Formula & Symmetry & System & Functional & Ziman resistivity ρ$_{e}$-ph at T = 77 K [μΩ-cm] \\
\hline
Ta$_{3}$Tc & P4/nmm, tetragonal & spin-orbit: if heavy & the Boltzmann equation for a metal (r²SCAN, scaled by Ziman's formula, with PBEsol's spin-orbit correction) & 1.55 \\
Ta$_{3}$Ru & Fm-3m, cubic & spin-orbit: if heavy & the Boltzmann equation for a metal (r²SCAN, scaled by Ziman's formula, with PBEsol's spin-orbit correction) & 1.48 \\
BaTaO$_{3}$ & Pm-3m, cubic & spin-orbit: if heavy & the Boltzmann equation for a metal (r²SCAN, scaled by Ziman's formula, with PBEsol's spin-orbit correction) & 0.74 \\
Ta3Re & Immm & spin-orbit: if heavy & the Boltzmann equation for a metal (r²SCAN, scaled by Ziman's formula, with PBEsol's spin-orbit correction) & 1.69 \\